DFT results

Task: estimate the PBE result for a neutral N vacancy (site 1 of 8) in Sn₃GeSi₂N₈ in Pm (28-atom cell, from the pure elements) (remark: doubtful: it includes the strain energy of another functional's geometry).
Answer: E_f 3.62 eV

Q: What does PBEsol give for the ThCr2Si2-type BaNi₂As₂ (1 0 0) surface (8.2 Å film)?
A: The work function φ is 3.71 eV.

Task: estimate the PBEsol result for the BaAg₂HfO₄ (0 1 0) surface in C2/m (6.8 Å film).
Answer: ionisation energy 4.81 eV

Task: estimate the LDA result for neutral Sn on the Ge site (site 4 of 5) in SnSi₄Ge₅ in Cm (30-atom cell).
Answer: calculated largest energy gap near the Fermi level 0.273 eV and calculated HOMO-LUMO gap 0.273 eV

Q: What does LDA give for a neutral Zr vacancy (next to 6 N) in HfZr₄CN₄ in C2/m (30-atom cell)?
A: The mean outward displacement of first-shell atoms from the defect site is 0.093 Å and the largest displacement of a host atom is 0.108 Å.

Task: estimate the LDA result for Hf₂GeSiO₈ in C2/m.
Answer: calculated E_gap 1.57 eV

Q: What does LDA give for the magnesium metagermanate ilmenite (0001) surface (13.8 Å film) (remark: doubtful: it includes the strain energy of another functional's geometry)?
A: The specific surface energy is 1.29 J m-2.

Q: What does PBEsol give for LuScGe₂O₇ in C2?
A: The density is 5.596 g cm⁻³, the mean nearest-neighbor separation is 1.825 Å, the cell parameter a is 6.700 Å, the b is 8.804 Å, the lattice parameter c is 4.907 Å and the lattice angle β of the conventional cell is 101.9 deg.

Task: estimate the PBEsol result for the RbAuI₃ (1 0 0) surface in C2/m (11.7 Å film).
Answer: specific surface energy 0.12 J m-2

Q: What does revPBE give for the (100) surface of HfO2 in P42/nmc (7.2 Å film)?
A: The EA is 1.91 eV.
In experiments on HfO2 (phase not stated), the electron affinity is 2.7 eV.

Q: What does r2SCAN give for a neutral O interstitial in In2MnFeO6 in P-6m2 (30-atom cell) (remark: not the ground state)?
A: The total magnetization of the cell is 24.99 μ_B and the maximum site-projected spin moment is 3.440 μ_B.

Q: What does PBEsol give for the LaMn₂Si₂ (1 0 1) surface in I4/mmm (3.7 Å film)?
A: The calculated E_gap is 0.00 eV.

Q: What does PW91 give for the Al₂NP (112̄0) surface in P3m1 (8.7 Å film)?
A: The ionisation energy is 4.94 eV.

Q: What does PBEsol give for a neutral native S interstitial in CdZn₃S₄ in P3m1 (32-atom cell, from the pure elements)?
A: The E_f is 1.83 eV.

Task: estimate the PBE result for RbO₃Cl in R3m.
Answer: cell parameter a 6.062 Å, lattice parameter c 9.345 Å, density 2.830 g cm⁻³, mean nearest-neighbor separation 1.827 Å and minimum nearest-neighbour distance 1.519 Å
Measurements on RbO3Cl (R3m) find a = 6.09, c = 8.13 Å (G0_7 type) and a density of 3.19 g/cm³ (given as specific gravity).

Task: estimate the PBEsol result for Mg substituting for In (site 3 of 3) in In5P4Sb in I-4m2 (20% Mg).
Answer: cell parameter a 4.132 Å, lattice parameter c 31.43 Å, average distance from the impurity site to the 4 nearest atoms 2.560 Å and per-atom volume change ΔV/V0 -0.925 %